Formula; System; Method; Remark; Height of the crossing point above the initial-state minimum in the configuration coordinate diagram, hole capture at q = 0 [eV]; ΔEb for h⁺ capture (Marcus), initial charge state 0 [eV]
m-HfO2; Cd substituting for Hf, N↑ − N↓ equivalent to 1 μB at q = +1 and 0 μB at q = 0; r²SCAN; "the same atoms are lower as another defect; the host also self-traps holes; from an extrapolated curve; such barriers missed their lab check, and real ones can be far lower"; 0.13; 0.16